Compound, Symmetry, Functional, Other spins edge below the valence band top [eV], Other spins edge above the conduction band bottom [eV]
TlHg2UF6, "Fm-3m, cubic", r2SCAN+U, 0.07, 0.07
KTl2TiBr6, P-1, r2SCAN+U+rVV10, 0.95, 0.65
RbLiNpBr6, "P-31c, trigonal", r2SCAN+U, 0.19, 0.80
NaUI4, C2/m, r2SCAN+rVV10, 1.94, 0.62